First-principles data

SrCaMn2O6 (C222_1, No. 20) | r2SCAN+U | cell volume per atom: 11.3 Å^3/atom